With DFT-PBEsol, we obtain for one Ta adatom on strained Ti(0001) (ε_xx = ε_yy = +3%) (remark: functionals disagree on its spin) an energy change on exchange with a surface atom of -1.047 eV.